DFT (r2SCAN) gives a (11-20)-oriented surface of PtCu3 (No. 166) (5.3 Å film) a mean nearest-neighbour (NN) spacing of 2.471 Å, a vertical distance between the film's topmost and bottommost nuclei of 4.069 Å and a minimum nearest-neighbour distance of 2.416 Å.
DFT (r2SCAN) gives the (10-10) surface of NbTi2C3 (P-3m1) (13.3 Å film) a mean nearest-neighbour (NN) spacing of 2.102 Å, a vertical distance between the film's topmost and bottommost nuclei of 12.22 Å and a minimum nearest-neighbour distance of 1.996 Å.
r2SCAN+D3(BJ) gives an atomically thin sheet of ZrSnS2Se2 (No. 8) (2 layers) a mean nearest-neighbour (NN) spacing of 2.600 Å, a thickness excluding van der Waals radii of 9.333 Å and an average interlayer spacing of 6.120 Å.
DFT (r2SCAN) predicts that a (110)-oriented surface of HfPdAgAl (No. 216) (9.1 Å film) has a mean nearest-neighbour (NN) spacing of 2.640 Å, a vertical distance between the film's topmost and bottommost nuclei of 8.210 Å and a minimum nearest-neighbour distance of 2.510 Å.
HSE06+D3 gives a sheet of Mo4S5Se2Te (Pm) (3 layers) a mean nearest-neighbour (NN) spacing of 2.423 Å, a thickness excluding van der Waals radii of 16.88 Å and an average interlayer spacing of 6.611 Å.
DFT (r2SCAN) gives the (100) surface of Li2RuSnO6 (Pnn2) (9.8 Å film) a mean nearest-neighbour (NN) spacing of 1.869 Å, a vertical distance between the film's topmost and bottommost nuclei of 9.503 Å and a minimum nearest-neighbour distance of 1.691 Å.
DFT (r2SCAN) predicts that the (100) surface of LaTiAlGe2 (I-4m2) (8.1 Å film) has a mean nearest-neighbour (NN) spacing of 2.659 Å, a vertical distance between the film's topmost and bottommost nuclei of 6.554 Å and a minimum nearest-neighbour distance of 2.491 Å.
DFT (r2SCAN) predicts that a (100)-oriented surface of VRuNiGa (No. 119) (3.8 Å film) has a mean nearest-neighbour (NN) spacing of 2.449 Å, a vertical distance between the film's topmost and bottommost nuclei of 2.425 Å and a minimum nearest-neighbour distance of 2.392 Å.
DFT (r2SCAN) gives a (010)-oriented surface of Zr2TiN (No. 71) (4.1 Å film) a mean nearest-neighbour (NN) spacing of 2.179 Å, a vertical distance between the film's topmost and bottommost nuclei of 2.510 Å and a minimum nearest-neighbour distance of 2.098 Å.
DFT (r2SCAN) predicts that a (010)-oriented surface of Sr2MgPt2Sn3 (No. 8) (4.4 Å film) has a mean nearest-neighbour (NN) spacing of 2.767 Å, a vertical distance between the film's topmost and bottommost nuclei of 2.804 Å and a minimum nearest-neighbour distance of 2.634 Å.
hybrid DFT (HSE06) predicts that a (101)-oriented surface of scheelite-type ScVO4 (No. 88) (4.4 Å film) has a mean nearest-neighbour (NN) spacing of 1.745 Å, a vertical distance between the film's topmost and bottommost nuclei of 4.004 Å and a minimum nearest-neighbour distance of 1.650 Å.
DFT (r2SCAN) predicts that a (001)-oriented surface of Ag4Al5 (No. 2) (13.5 Å film) has a mean nearest-neighbour (NN) spacing of 2.770 Å, a vertical distance between the film's topmost and bottommost nuclei of 11.48 Å and a minimum nearest-neighbour distance of 2.759 Å.
DFT (r2SCAN) predicts that a (110)-oriented surface of NiAu4 (No. 87) (8.9 Å film) has a mean nearest-neighbour (NN) spacing of 2.674 Å, a vertical distance between the film's topmost and bottommost nuclei of 7.698 Å and a minimum nearest-neighbour distance of 2.625 Å.
DFT-PBEsol predicts that a (111) film of Y2FeGa6 (about 15 Å thick (on the ordered crystal's own axes), with Al for the outermost Ga) has a mean nearest-neighbour (NN) spacing of 2.537 Å, a thickness excluding van der Waals radii of 13.05 Å and a distance from a substituted site to the nearest host atom in the film of 2.440 Å.
DFT (r2SCAN) predicts that the (11-20) surface of LaPd2Ga (R-3m) (6.6 Å film) has a mean nearest-neighbour (NN) spacing of 2.652 Å, a vertical distance between the film's topmost and bottommost nuclei of 4.459 Å and a minimum nearest-neighbour distance of 2.525 Å.
DFT (r2SCAN) gives a (110)-oriented surface of MgTaPt2 (No. 123) (12.1 Å film) a mean nearest-neighbour (NN) spacing of 2.756 Å, a vertical distance between the film's topmost and bottommost nuclei of 10.92 Å and a minimum nearest-neighbour distance of 2.699 Å.
DFT-PBEsol predicts that a (110)-oriented surface of Co2Pt (No. 139) (7.4 Å film) has a mean nearest-neighbour (NN) spacing of 2.398 Å, a vertical distance between the film's topmost and bottommost nuclei of 5.658 Å and a minimum nearest-neighbour distance of 2.304 Å.
hybrid DFT (HSE06) predicts that a (001)-oriented surface of InBr2 (No. 52) (10.3 Å film) has a mean nearest-neighbour (NN) spacing of 2.648 Å, a vertical distance between the film's topmost and bottommost nuclei of 9.482 Å and a minimum nearest-neighbour distance of 2.513 Å.
DFT (r2SCAN) predicts that a (10-10)-oriented surface of PtTe (No. 194) (14.6 Å film) has a mean nearest-neighbour (NN) spacing of 2.783 Å, a vertical distance between the film's topmost and bottommost nuclei of 13.27 Å and a minimum nearest-neighbour distance of 2.764 Å.
DFT (r2SCAN) predicts that the (001) surface of CuP2 (P21/c) (10.3 Å film) has a mean nearest-neighbour (NN) spacing of 2.204 Å, a vertical distance between the film's topmost and bottommost nuclei of 9.347 Å and a minimum nearest-neighbour distance of 2.135 Å.
DFT-PBEsol gives a (11-20)-oriented film of LaIrAs2 (about 10 Å thick (on the ordered crystal's own axes), with Ce for the outermost La) a mean nearest-neighbour (NN) spacing of 2.580 Å, a thickness excluding van der Waals radii of 8.398 Å and a distance from a substituted site to the nearest host atom in the film of 2.896 Å.
DFT (r2SCAN) predicts that a (100)-oriented surface of Pd5Te2 (No. 12) (12.4 Å film) has a mean nearest-neighbour (NN) spacing of 2.625 Å, a vertical distance between the film's topmost and bottommost nuclei of 11.31 Å and a minimum nearest-neighbour distance of 2.547 Å.
DFT (r2SCAN) gives a (110)-oriented surface of CuAu5Sn4 (No. 79) (17.8 Å film) a mean nearest-neighbour (NN) spacing of 2.713 Å, a vertical distance between the film's topmost and bottommost nuclei of 16.42 Å and a minimum nearest-neighbour distance of 2.595 Å.
DFT (r2SCAN) predicts that a (0001)-oriented surface of Ba3AlN3 (No. 176) (11.1 Å film) has a mean nearest-neighbour (NN) spacing of 2.188 Å, a vertical distance between the film's topmost and bottommost nuclei of 8.425 Å and a minimum nearest-neighbour distance of 1.845 Å.